Simulation summary

TaW3Mo4 (Immm) / r2SCAN / mean Bader basin volume (Ta) 14.6 Å³ / mean Bader basin volume (W) 17.0 Å³ / mean Bader basin volume (Mo) 15.6 Å³
CaHo2S4 (Pnma) / r2SCAN / mean Bader basin volume (Ca) 13.7 Å³ / mean Bader basin volume (Ho) 15.2 Å³ / mean Bader basin volume (S) 29.9 Å³